Computed values

Crystal	Space group	Theory	Result
Cs3AcNp2O9	P-3m1	DFT (r2SCAN)	Np–O nearest-neighbor distance 2.02 Å; Ac–O nearest-neighbor distance 2.52 Å; Cs–O nearest-neighbor distance 3.12 Å
Zr4CuC2S	P-6m2	DFT (r2SCAN)	Zr–C nearest-neighbor distance 2.32 Å; Zr–S nearest-neighbor distance 2.67 Å; Zr–Cu nearest-neighbor distance 2.83 Å